First-principles data

Ge, N_{Ge}–V_{Ge} pair, at the measured lattice, charge 0, spin 1/2, about Cs symmetry, nucleus: Ge with 3 Ge at 2.47 to 2.55 Å, 3.53 Å from the atom with the most spin, mean of 2 alike by HSE06 hybrid DFT (remark: probably depends on the cell's size; sensitive to the k-mesh; the isotropic part lacks core polarization) => ⁷³Ge principal hyperfine coupling constant of smallest magnitude -31.4 MHz, germanium-73 hyperfine tensor eigenvalue with the middle absolute value -32.4 MHz, principal ⁷³Ge HFCC of greatest magnitude -37.2 MHz
rutile GeO₂, As_{Ge}, charge 0, spin 1/2, about D2h symmetry, nucleus: Ge with 6 O at 1.87 to 1.92 Å, 2.9 Å from the atom with the most spin, mean of 2 alike by HSE06 hybrid DFT (remark: this charge is never the stable one; the isotropic part lacks core polarization) => ⁷³Ge principal hyperfine coupling constant of smallest magnitude -18.7 MHz, germanium-73 hyperfine tensor eigenvalue with the middle absolute value -18.8 MHz, principal ⁷³Ge HFCC of greatest magnitude -18.8 MHz
zincblende Si₀.₅Ge₀.₅ in F4̄3m, No. 216, vanadium interstitial defect, an ordered alloy, charge +1, spin 2, about Td symmetry, nucleus: Ge with 4 Si at 2.38 to 2.40 Å, 4.89 Å from the atom with the most spin, mean of 4 alike by HSE06 hybrid DFT (remark: the ground state is unsure; a mean over unlike nuclei or directions; the isotropic part lacks core polarization) => ⁷³Ge principal hyperfine coupling constant of smallest magnitude -3.05 MHz, germanium-73 hyperfine tensor eigenvalue with the middle absolute value -3.05 MHz, principal ⁷³Ge HFCC of greatest magnitude -3.37 MHz